formula	case	theory	remark	surface-normal component of the infrared intensity per cell [km/mol]
bare Si(001)-2×1	band of the symmetric Si-Cl stretch of Cl bonded to Si (mixed with the skeletal bend at SiH bonded to C and two Cl; one mode per cell) at the reacting site after the step SiH2Cl2(g) → SiHCl2* + H* (at the two atoms of one dimer (bare Si and bare C)), lateral cell size 2.4 nm²	GGA-PBEsol	not checked against measurements; the product may have lower forms	14
α-cristobalite SiO2(101) with 4.9 NH2 per nm²	band of the rock of CH3 bonded to C (the 2nd highest in wavenumber of 4 such; 3 modes per cell) at the reacting site after the step N-H* + Hf(NEtMe)4 → N-Hf(NEtMe)3* + HNEtMe, 1.6 nm² cell	r2SCAN+rVV10	not checked against measurements; one of several forms of this termination; the product may have lower forms	6.6